{"compound": "GaSc₃Zn₂", "space_group": "P3̄m1", "system": "(0001) plane strained biaxially by +1.6%", "method": "PET-OMat-S (machine-learned potential)", "frequency of the lowest Γ-point optical mode (negative values denote imaginary frequencies) [1/cm]": 99.44}
{"compound": "SSeTe₂Zr₂", "space_group": "P3m1", "system": "-0.8% uniaxial deformation along [112̄0]", "method": "r2SCAN+D3(BJ)", "density of states N(E) averaged over approximately E_F ± 0.2 eV [states/eV per atom]": 0.380, "energy difference ΔE with respect to the unstrained lattice [meV per atom]": 0.442, "longitudinal stress in uniaxial tension (+) or compression (−) [GPa]": -0.605}